Calculated properties

In5NP3As (Imm2, no. 44); GGA-PBEsol; minimum optical phonon frequency ω_min at the Γ point (imaginary modes negative) 43.45 cm-1; average lattice thermal conductivity at 300 K 15.07 W/m-K; isotopically pure lattice thermal conductivity κ_pure at 300 K, averaged over x, y and z 15.10 W/m-K
CoCd2O3 (Cc, no. 9); GGA-PBEsol (remark: not the ground state); D(E) averaged from about 0.4 eV below to about 0.4 eV above EF 0.462 states/eV per atom; spin polarization ratio near the Fermi energy -84.40 %; largest single-site spin moment (m_max) 2.454 Bohr magnetons
CaLaAuCu (P3m1, no. 156); vdW-DF-C09; ΔHf -0.3 eV/atom
Ir5Rh (P4/mmm); HSE06 hybrid DFT; calculated electronic band gap 0.0 eV
CaLa2Zn3 (P4/mmm, no. 123); r2SCAN meta-GGA; ρ × λ parallel to the c axis 21.02 10⁻¹⁶ Ω m²
In4AlP4Sb (Imm2, no. 44), uniaxial strain ε = +1.5% along [010]; r2SCAN meta-GGA; calculated smallest direct gap 0.685 eV
MgHg4Se4Te (I-4m2, no. 119), +1.2% biaxial strain parallel to (001); HSE06 hybrid DFT; calculated smallest direct gap 0.273 eV
LuInP2O8 (I-4m2, no. 119); PET-OMAD-S (machine-learned potential); isotropic aggregate VS 3.311 km s⁻¹; Debye temperature from elastic constants 487.9 K